First-principles data

monoclinic ZrSn2S4Se2 (Cm, monoclinic), under biaxial strain of -0.75% in the (010) plane
functional: PET-OMat-S+D3(BJ) (machine-learned potential)
lowest optical phonon frequency at Γ (imaginary shown as negative): 41.28 cm^-1